Simulation summary

| compound | space group | system | method | remark | ionization potential (IP) [eV] | experiment |
|---|---|---|---|---|---|---|
| (010) In5As3S3 surface | Cm | - | r2SCAN meta-GGA | - | 5.93 | - |
| (100) K3NdP2O8 surface | P21/m | - | r2SCAN meta-GGA | 4f levels left out | 4.41 | - |
| CaFe2O4 (calcium ferrite) | Cmcm | (130) surface | r2SCAN+U+rVV10 | - | 4.81 | - |
| (110) TiGe2O6 surface | C2/c | - | r2SCAN meta-GGA | - | 7.91 | - |
| (100) NaAlAsO4F surface | C2/c | - | r2SCAN meta-GGA | - | 7.67 | - |
| (001) Cu2BaGeS4 surface | I-42m | - | r2SCAN meta-GGA | - | 5.21 | - |
| (110) InCd2AgS4 surface | Pmn21 | - | r2SCAN+rVV10 | - | 6.05 | - |
| Cu8ScGa7O16 | C2/m | (120) surface | r2SCAN meta-GGA | - | 4.84 | - |
| rutile SnO2 | P42/mnm | (110) surface | r2SCAN+rVV10 | - | 7.69 | SnO2 (P42/mnm): ionisation energy = 8.6 eV |
| (10-14) TiMgN2 surface | R-3m | - | r2SCAN+rVV10 | - | 4.35 | - |
| (010) W2ScAuO8 surface | P2/c | - | r2SCAN meta-GGA | - | 7.29 | - |
| (01-11) Sr2CN2F2 surface | P-3m1 | - | r2SCAN+rVV10 | - | 4.81 | - |
| La2W3O12 (lanthanum(III) tungstate) | C2/c | (010) surface | r2SCAN meta-GGA | - | 7.73 | - |
| (01-15) V2Sr2BaO8 surface | R-3m | - | r2SCAN+U | - | 6.70 | - |
| (100) Y2CaS4 surface | Pnma | - | r2SCAN meta-GGA | - | 5.54 | - |
| (110) trirutile-type magnesium tantalate surface | - | - | r2SCAN meta-GGA | - | 7.95 | - |